* Al3AsB4N6 [R3m], Ge substituting for B (site 1 of 4), 6.25% Ge doping: HISS DOS within ~0.4 eV of E_F 0.050 states/eV per atom
* Al2CaPt3 [P6/mmm], Sc substituting for Ca, 25% Sc doping: HSEsol (remark: doubtful) DOS within ~0.4 eV of E_F 0.266 states/eV per atom
* Zr5AgSn3 [P63/mcm], neutral Zr vacancy (14-fold site), 36-atom cell: r2SCAN DOS within ~0.4 eV of E_F 0.710 states/eV per atom
* Ag2Al8Cu3 [Cmmm], neutral vacancy on the Al sublattice (10-fold site), 26-atom supercell: r2SCAN+rVV10 DOS within ~0.4 eV of E_F 0.254 states/eV per atom
* TiPt3Si6 [P3m1]: LDA DOS within ~0.4 eV of E_F 0.378 states/eV per atom
* SnGe8C [Cm], Al substituting for Ge (site 4 of 8), 1 in 24: r2SCAN+rVV10+SOC DOS within ~0.4 eV of E_F 0.116 states/eV per atom
* L12 AgPt3, Li substituting for Pt, 16.7% Li doping: WC DOS within ~0.4 eV of E_F 0.691 states/eV per atom
* Sc5Si3 [P63/mcm]: HSEsol DOS within ~0.4 eV of E_F 0.427 states/eV per atom
* Mg3Os6Ta2Ti [Cmmm]: MS0 DOS within ~0.4 eV of E_F 0.725 states/eV per atom, mixing energy relative to MgTaOs2 and MgTiOs2 in the P4/mmm structure -7.486 meV/atom
* Au2Ti [I4/mmm], Pt substituting for Au, sublattice concentration 1/18: r2SCAN+D3(BJ)-ATM DOS within ~0.4 eV of E_F 0.539 states/eV per atom, DOS spin polarization near E_F 26.11 %, net spin magnetic moment per cell 2.866 Bohr magnetons, maximum spin magnetic moment on a single atom 0.557 Bohr magnetons
* Au2Nb [P6/mmm], W substituting for Nb, sublattice concentration 1/9: OFR2 DOS within ~0.4 eV of E_F 0.443 states/eV per atom
* Cu9Pd2Pt [P4/mmm], neutral vacancy on the Pt sublattice, 48-atom supercell: r2SCAN+SOC DOS within ~0.4 eV of E_F 0.365 states/eV per atom
* Ge2HfTa2Zr [I4mm], W substituting for Ta, sublattice concentration 1/10: r2SCAN DOS within ~0.4 eV of E_F 0.374 states/eV per atom
* AgBiCu4 [F-43m], Pd substituting for Cu, sublattice concentration 1/16: HSE06 DOS within ~0.4 eV of E_F 0.216 states/eV per atom
* OPdTi2Zr [I4/mcm], neutral Zr on the Pd site, 30-atom supercell: vdW-DF-cx DOS within ~0.4 eV of E_F 0.862 states/eV per atom
* In2S4Sc [Imma]: optB88-vdW DOS within ~0.4 eV of E_F 0.408 states/eV per atom